When Nb_Zr in monoclinic zirconia (charge -1, spin 1, about C1 symmetry, nucleus: Zr with 7 O at 2.07 to 2.26 Å, 3.43 Å from the atom with the most spin) is calculated with PBEsol on HSE06 geometries (remark: hardly checked against measurements for such a metal; the isotropic part lacks core polarization), the ⁹¹Zr anisotropic hyperfine coupling constant b (A∥ = a + 2b) is 0.21 MHz.
When a Zr_Si-Zr_Si pair in low quartz (silica) (charge +1, spin 1/2, about C1 symmetry, nucleus: Zr with 4 O at 1.91 to 2.10 Å, part of the defect, 2.1 Å from the atom with the most spin) is calculated with r²SCAN on HSE06 geometries (remark: the isotropic part lacks core polarization; in a test radical the isotropic part was over 25% off the all-electron value), the ⁹¹Zr anisotropic hyperfine coupling constant b (A∥ = a + 2b) is -4.68 MHz.
We ran DD-PBE0 on HSE06 geometries on an Al_Zr-N_O pair in HZO (Pc) (polar orthorhombic phase, Hf and Zr in alternate (001) planes, charge +3, spin 1/2, on the O site with 1 Hf and 2 Zr at a mean 2.11 Å, about C1 symmetry, nucleus: Zr with 7 O at 2.09 to 2.30 Å, 3.01 Å from the atom with the most spin) (remark: the isotropic part lacks core polarization) and found that its ⁹¹Zr anisotropic hyperfine coupling constant b (A∥ = a + 2b) is -1.09 MHz.
We ran DD-PBE0 on HSE06 geometries on a N_O-P_Si pair in zircon (ZrSiO4) (charge -1, spin 1/2, about C1 symmetry, nucleus: Zr with 8 O at 2.20 to 2.32 Å, with the most spin) (remark: hardly checked against measurements for such a metal; this charge is never the stable one; the orbital term is left out, and may be large; the isotropic part lacks core polarization) and found that its ⁹¹Zr anisotropic hyperfine coupling constant b (A∥ = a + 2b) is 27.5 MHz.
We ran HSE06 hybrid DFT on a Zr_La-H_i pair in A-lanthanum oxide (charge +1, spin 1/2, about C1 symmetry, nucleus: Zr with 5 O at 2.05 to 2.22 Å and 1 H at 2.42 Å, part of the defect, 2.42 Å from the atom with the most spin) (remark: hardly checked against measurements for such a metal; this charge is never the stable one; the orbital term is left out, and may be large; the isotropic part lacks core polarization) and found that its ⁹¹Zr anisotropic hyperfine coupling constant b (A∥ = a + 2b) is -19.6 MHz.
When a C_N-Zr_Al pair in wurtzite aluminum nitride (P6_3mc) (charge -1, spin 1/2, about Cs symmetry, nucleus: Zr with 4 N at 2.09 to 2.78 Å and 1 C at 2.14 Å, part of the defect and with the most spin) is calculated with r²SCAN on HSE06 geometries (remark: hardly checked against measurements for such a metal; the orbital term is left out, and may be large; the isotropic part lacks core polarization; in a test radical the isotropic part was over 25% off the all-electron value), the ⁹¹Zr anisotropic hyperfine coupling constant b (A∥ = a + 2b) is -11.2 MHz.
We ran r²SCAN on HSE06 geometries on a F_O-Zr_Hf pair in monoclinic hafnium oxide (charge 0, spin 1/2, on the O site with 3 Hf at a mean 2.08 Å, about C1 symmetry, nucleus: Zr with 6 O at 2.13 to 2.27 Å and 1 F at 2.22 Å, part of the defect and with the most spin) (remark: hardly checked against measurements for such a metal; the orbital term is left out, and may be large; the isotropic part lacks core polarization; in a test radical the isotropic part was over 25% off the all-electron value) and found that its ⁹¹Zr anisotropic hyperfine coupling constant b (A∥ = a + 2b) is -13.8 MHz.
When a Ge_Al-Zr_Al pair in alpha-alumina (charge -1, spin 1/2, about C3 symmetry, nucleus: Zr with 6 O at 2.01 to 2.18 Å, part of the defect, 2.68 Å from the atom with the most spin) is calculated with PBEsol on HSE06 geometries (remark: the isotropic part lacks core polarization), the ⁹¹Zr anisotropic hyperfine coupling constant b (A∥ = a + 2b) is -9.05 MHz.